Computed values

1. C21H12OS2 (space group P2/c): r²SCAN+rVV10 average QTAIM charge of C -0.01 e, average QTAIM charge of H 0.06 e, average QTAIM charge of O -1.18 e, average QTAIM charge of S 0.39 e
2. cesium protactinium chloride (CsPaCl<sub>14</sub>) (space group P1): HSE06 calculated energy gap 2.64 eV
3. Li<sub>2</sub>Cs<sub>2</sub>P<sub>2</sub>S<sub>6</sub> (space group C2/m): r²SCAN+rVV10 shortest P–S distance 2.03 Å, shortest Li–S distance 2.43 Å, shortest Cs–S distance 3.52 Å
4. sodium osmium oxide (NaOsO<sub>4</sub>) (space group I4<sub>1</sub>/a): r²SCAN shifted to the HSE06 gap calculated offset of the absorption onset above the band gap 0.37 eV, absorption threshold for vertical transitions at α = 10 μm⁻¹ 2.03 eV, direct optical absorption coefficient α at λ = 589 nm 1.2 per μm, ideal PCE at 0.5 μm absorber thickness (direct transitions only) 10.8 %